DFT results

Formula, Space group, Functional, Volume [Å³/atom]
SrZnBe2F8, C2/m, r²SCAN, 12.5
orthorhombic CrRu2Ir5, No. 42, r²SCAN, 13.8
tetragonal Ba2AmS6, No. 137, r²SCAN+rVV10, 25.8
orthorhombic CsVO2(NO3)2, No. 19, r²SCAN, 16.4
trigonal BaZnMo2O8, No. 164, r²SCAN, 16.9
triclinic C32H32N2O4S4, No. 2, r²SCAN+rVV10, 9.8
rhombohedral Tl2SrVCl6, No. 148, r²SCAN+U+rVV10, 27.9
rhombohedral LiCa2AtO6, No. 148, r²SCAN, 12.6